Task: estimate the r²SCAN molecular dynamics result for one impact of a neutral 50 eV Ar atom on bromine-terminated silicon (100) in the 2×1 reconstruction (one Br at each end of every dimer) (incident at 30° from the normal, on a line that passes 1.73 Å from Br 2.1 Å above the top and 1.54 Å from Si 1.2 Å below the top, slab at 0 K, depths below the host's highest atom, negative above it) (remark: the slab is thin for this impact; one trajectory, not a mean).
Answer: depth of the impinging particle after 0.8 fs of simulation time -4.96 Å, depth of the impinging particle after 5 fs of simulation time -4.39 Å, depth of the impinging particle after 9.2 fs of simulation time -3.83 Å, depth of the impinging particle after 13.4 fs of simulation time -3.27 Å, depth of the impinging particle after 17.8 fs of simulation time -2.71 Å and depth of the impinging particle after 22.6 fs of simulation time -2.14 Å